| Formula | Space group | System | Theory | Remark | Result |
|---|---|---|---|---|---|
| BiSb2Se5 | C2/m | no spin | r2SCAN+rVV10 | - | atomic volume 28 Å³/atom |
| RbCeHgO3 | Cmmm | - | DFT-r2SCAN | - | E_f -2.2 eV per atom |
| ErH2(BH4) | Pban | - | HSE06+D3 | 4f levels left out | calculated energy gap 0.9 eV |
| Ca4SnO5 | Pmm2 | - | DFT-r2SCAN | - | mass per unit volume 3.96 g cm⁻³; decomposition energy (negative if stable) 69 meV atom⁻¹; cohesive energy Ec 5.40 eV per atom; Fermi-level density of states 0.02 per eV per atom |